First-principles data

| Crystal | Case | Method | Remark | Result |
|---|---|---|---|---|
| a-SiO2 with an OH site density of 4.1 sites/nm² | reaction [C5H7O2]* + MoO2Cl2 → Cl* + [C5H7O2]MoO2Cl* at a full inhibitor layer of acetylacetone (enol) (bound by Hacac → C5H7O2* + H*; 0.7 per nm²), 1.45 nm² cell, gas at 10 Pa | transition-state theory on optB88-vdW//r2SCAN+rVV10 | not checked against measurements; one patch of a glass that a learned potential made; the slab has a lower form; with estimated vibrations | log10 of the surface reaction rate constant relative to the adsorbed state, k in s⁻¹, T = 400 °C 1.0 |
| amorphous Si3N4 with 4.3 NH2 and 4.3 NH per 100 Å² of surface | reaction N-H* + HfCp(NMe2)3 → N-Hf(C5H5)(NMe2)2* + HNMe2 (HfCp(NMe2)3 = (cyclopentadienyl)tris(dimethylamido)hafnium) at a full inhibitor layer of butylamine (bound by BuNH2 → C4H11N*; 1.7 per nm²), 1.16 nm² cell, gas at 10 Pa | transition-state theory on ωB97M-V//r2SCAN+rVV10 | not checked against measurements; an unconfirmed saddle; its edge-sharing tetrahedra may be unusually reactive; one patch of a glass that a learned potential made; the slab has a lower form; with estimated vibrations | log10 of the surface reaction rate constant relative to the adsorbed state, k in s⁻¹, T = 250 °C -0.1 |
| bare W(110) surface | reaction [C2H5S]* + Hf(NMe2)4 → NMe2* + [C2H5S]Hf(NMe2)3 (Hf(NMe2)4 = tetrakis(dimethylamido)hafnium) at a full inhibitor layer of ethanethiol (bound by EtSH → C2H5S* + ½ H2; 6.1 per nm²), 1.48 nm² cell, gas at 10 Pa | transition-state theory on rev-vdW-DF2//r2SCAN+rVV10 | not checked against measurements; from a constrained structure, not a true saddle; with estimated vibrations | log10 of the surface reaction rate constant relative to the adsorbed state, k in s⁻¹, T = 250 °C -40.9 |
| pristine TiN(100) | reaction RuCp2 → C10H9Ru* + H* (by C-H scission, on the surface's metal atoms; RuCp2 = bis(cyclopentadienyl)ruthenium) at a full inhibitor layer of pyridine (bound by pyridine → C5H4N* + ½ H2; 4.5 per nm²), 1.78 nm² cell, gas at 10 Pa | transition-state theory on optB88-vdW//r2SCAN+rVV10 | not checked against measurements; from a constrained structure, not a true saddle; other bonds change too; with estimated vibrations | log10 of the surface reaction rate constant relative to the adsorbed state, k in s⁻¹, T = 250 °C -31.3 |